r²SCAN predicts that rock-salt ZrN ((001) plane strained biaxially by +0.75%) has a density of states within about 0.2 eV of the Fermi energy of 0.328 states/eV per atom, an average band velocity magnitude at E_F of 10.32 10⁵ m/s, an E_strained − E_unstrained of 2.401 meV/atom and an average of the two in-plane principal stresses (tension taken as positive) of 4.437 GPa.

SCAN predicts that Cu6AlGe (copper aluminum germanide) (#25) has a density of states within about 0.2 eV of the Fermi energy of 0.267 states/eV per atom.

PW91 predicts that delta-AuSn (P63/mmc) (+2% uniaxial strain along [1-100]) has a density of states within about 0.2 eV of the Fermi energy of 0.334 states/eV per atom and an average band velocity magnitude at E_F of 11.21 10⁵ m/s.

GGA-PBE predicts that Bi-IV (Cmce) (+1% biaxial strain in the (001) plane) has a density of states within about 0.2 eV of the Fermi energy of 0.528 states/eV per atom, an E_strained − E_unstrained of 1.172 meV/atom and an average of the two in-plane principal stresses (tension taken as positive) of 0.649 GPa.

GGA-PBE predicts that Ag5CuSn2 (Pm) (+3% biaxial strain in the (001) plane) (remark: doubtful: the k-mesh, or the interpolation on it, may be too coarse) has a density of states within about 0.2 eV of the Fermi energy of 0.294 states/eV per atom.

LDA gives TaNbV4 intermetallic (#216) (in the TaNbCr4 lattice) a density of states within about 0.2 eV of the Fermi energy of 1.311 states/eV per atom.

GGA-PBEsol predicts that Pb2TiRuO6 (lead titanium ruthenium oxide) (#123) has a density of states within about 0.2 eV of the Fermi energy of 0.369 states/eV per atom.

PW91+SOC predicts that SnSiGe2 (#156) ((0001) plane strained biaxially by +2%) has a density of states within about 0.2 eV of the Fermi energy of 0.079 states/eV per atom.